{"formula": "SrTiO₃-based perovskite alloy with 1 La on the Sr sublattice and 1 Al on the Ti sublattice per 4 formula units", "case": "coherent epitaxial (111) film on SrRuO₃, most stable of the arrangements tested, P1 structure", "xc": "r2SCAN+rVV10", "remark": "not checked against measurements; for one orientation of the dopants", "effective coordination number of La": 10.9, "largest displacement of La from its ideal site [Å]": 0.10, "mean bond length of Ti [Å]": 1.957, "shortest bond of Ti [Å]": 1.918, "effective coordination number of Ti": 6, "largest displacement of Ti from its ideal site [Å]": 0.04}
{"formula": "P21/c Hf₀.₅Zr₀.₅O₂ co-doped with 6.25% La and 3.12% Ti on the cation sublattice, charge-compensated by vacancies on 1.56% of O sites", "case": "fully relaxed, single Zr₁₅Hf₁₄La₂TiO₆₃ SQS", "xc": "r2SCAN+rVV10", "effective coordination number of La": 6.6, "mean bond length of La [Å]": 2.372, "effective coordination number of Hf": 6.6, "mean bond length of Hf [Å]": 2.127, "effective coordination number of Zr": 6.6, "mean bond length of Zr [Å]": 2.141}
{"formula": "monoclinic (P21/c) ZrO2 with La on 12.5% of the cation sites and compensating vacancies on 3.12% of the O sites, with the dopants filling adjacent cation planes in turn, normal to the polar phase's a axis", "case": "Zr₂₈La₄O₆₂ periodic cell, no epitaxial constraint, relaxed lattice", "xc": "r2SCAN+rVV10", "effective coordination number of La": 6.4, "mean bond length of La [Å]": 2.406, "effective coordination number of Zr": 6.4, "mean bond length of Zr [Å]": 2.136, "effective coordination number of O": 3.2, "mean bond length of O [Å]": 2.150}
{"formula": "La-doped antipolar orthorhombic Pbca HfO₂ with 12.5% La on the cation sites and 3.12% charge-compensating O vacancies on the O sites", "case": "fully relaxed, single Hf₂₈La₄O₆₂ SQS", "xc": "r2SCAN+rVV10", "effective coordination number of La": 7.0, "mean bond length of La [Å]": 2.419, "effective coordination number of Hf": 6.5, "mean bond length of Hf [Å]": 2.128, "effective coordination number of O": 3.2, "mean bond length of O [Å]": 2.139}
{"formula": "SrTiO₃-based perovskite alloy with 4 La on the Sr sublattice and 4 Sc on the Ti sublattice per 8 formula units", "case": "SG P1, 1 SQS cell, unstressed", "xc": "r2SCAN+rVV10", "remark": "not checked against measurements", "effective coordination number of La": 7.9, "largest displacement of La from its ideal site [Å]": 0.22, "mean bond length of Ti [Å]": 1.955, "shortest bond of Ti [Å]": 1.891, "effective coordination number of Ti": 5.7, "largest displacement of Ti from its ideal site [Å]": 0.11}
{"formula": "La,Ta-codoped polar orthorhombic ZrO₂ (Pca2₁) with 6.25% La and 6.25% Ta on the cation sites", "case": "fully relaxed, single Zr₂₈La₂Ta₂O₆₄ SQS", "xc": "r2SCAN+rVV10", "effective coordination number of La": 6.8, "mean bond length of La [Å]": 2.374, "effective coordination number of Zr": 6.7, "mean bond length of Zr [Å]": 2.148, "effective coordination number of Ta": 6.4, "mean bond length of Ta [Å]": 2.043}
{"formula": "monoclinic (P21/c) HfO2 with La on 6.25% of the cation sites and Ta on 6.25% of the cation sites", "case": "clamped to the polar phase's (001) plane at -2% biaxial strain, in its own lowest orientation, one quasi-random Hf28La2Ta2O64 cell", "xc": "r2SCAN+rVV10", "effective coordination number of La": 6.6, "mean bond length of La [Å]": 2.324, "effective coordination number of Hf": 6.6, "mean bond length of Hf [Å]": 2.110, "effective coordination number of Ta": 6.3, "mean bond length of Ta [Å]": 2.025}
{"formula": "rutile TiO₂ with 2 Ti replaced by La and 1 oxygen vacancy in a supercell of 8 formula units", "case": "stress-free P1 structure, lowest-energy arrangement identified", "xc": "r2SCAN+rVV10", "remark": "not checked against measurements; the rutile cell is probably only metastable; the rutile cell is partly reconstructed", "effective coordination number of La": 5.9, "largest displacement of La from its ideal site [Å]": 0.79, "largest displacement of O from its ideal site [Å]": 0.77}
{"formula": "antipolar orthorhombic (Pbca) Hf0.5Zr0.5O2 with La on 12.5% of the cation sites and compensating vacancies on 3.12% of the O sites", "case": "stress-free, one quasi-random Hf14Zr14La4O62 cell", "xc": "r2SCAN+rVV10", "effective coordination number of La": 7.0, "mean bond length of La [Å]": 2.424, "effective coordination number of Hf": 6.6, "mean bond length of Hf [Å]": 2.130, "effective coordination number of Zr": 6.5, "mean bond length of Zr [Å]": 2.141}
{"formula": "SrTiO₃-based perovskite alloy with 1 Mg on the Ti sublattice and 2 La on the Sr sublattice per 4 formula units", "case": "stress-free P1 structure, lowest-energy arrangement identified", "xc": "r2SCAN+rVV10", "remark": "not checked against measurements", "effective coordination number of La": 9.5, "largest displacement of La from its ideal site [Å]": 0.15, "mean bond length of Ti [Å]": 1.948, "shortest bond of Ti [Å]": 1.852, "effective coordination number of Ti": 5.8, "largest displacement of Ti from its ideal site [Å]": 0.08}
{"formula": "antipolar orthorhombic (Pbca) Hf0.5Zr0.5O2 with La on 6.25% of the cation sites, Y on 6.25% of the cation sites and compensating vacancies on 3.12% of the O sites", "case": "stress-free, one quasi-random Hf14Zr14La2Y2O62 cell", "xc": "r2SCAN+rVV10", "effective coordination number of La": 7.2, "mean bond length of La [Å]": 2.439, "effective coordination number of Hf": 6.6, "mean bond length of Hf [Å]": 2.126, "effective coordination number of Zr": 6.5, "mean bond length of Zr [Å]": 2.142}
{"formula": "(La, F)-codoped ZrO₂ in the antipolar Pbca structure (12.5% cation and 6.25% anion substitution, respectively)", "case": "fully relaxed, single Zr₂₈La₄O₆₀F₄ SQS", "xc": "r2SCAN+rVV10", "effective coordination number of La": 7.0, "mean bond length of La [Å]": 2.395, "effective coordination number of Zr": 6.7, "mean bond length of Zr [Å]": 2.152, "effective coordination number of O": 3.3, "mean bond length of O [Å]": 2.161}